Simulation summary

## amorphous HfO2 with 6.7 OH/nm², reaction O-H* + Hf(NMe2)4 → O-Hf(NMe2)3* + HNMe2 (Hf(NMe2)4 = tetrakis(dimethylamido)hafnium) at a full inhibitor layer of 1,2,4-triazole (bound by triazole + OH* → C2H2N3* + H2O; 4.2 per nm²), less one molecule per cell,, 1.19 nm² supercell, gas pressure 10 Pa
transition-state theory on ωB97M-V//r2SCAN+rVV10 results
remark: not checked against measurements; one patch of a glass that a learned potential made; the top may be a constrained point on the way into the layer; with estimated vibrations
Arrhenius activation energy of the reaction from the adsorbed state at 250 °C: 0.75 eV
log10 of the surface reaction rate constant relative to the adsorbed state, k in s⁻¹, T = 250 °C: 5.9
log10 of the rate constant of the reverse reaction in s⁻¹ at 250 °C: 2.9

## amorphous SiO2 with 4.1 OH/nm², reaction C10H23Si* + H2 → C10H24Si + H* at a full inhibitor layer of (dimethylamino)dimethyl(octyl)silane (bound by SiMe2(nOct)(NMe2) + H* → SiC10H23* + C2H7N; 2.8 per nm²), 1.45 nm² supercell, gas pressure 10 Pa
transition-state theory on optB88-vdW//r2SCAN+rVV10 results
remark: r2SCAN+rVV10 missed its lab check on layers' densities and losses; one patch of a glass that a learned potential made; the reference surface relaxed to a lower form; the slab has a lower form
−k_B d ln k_des/d(1/T) of the gaseous product at 250 °C: 1.46 eV
log10 k in s⁻¹ for the product desorption step at 250 °C: 5.3